Simulation summary

rhombohedral Y₂Ru₃Cu in R-3m / SCAN (remark: doubtful: it includes the strain energy of another functional's geometry) / enthalpy of formation -0.33 eV atom⁻¹